Calculated properties

We ran GGA-PBEsol on Ga2AlBAs4 (P3m1) (remark: without LO-TO splitting) and found that its maximum zone-center phonon frequency (no LO-TO splitting) is 589 1/cm.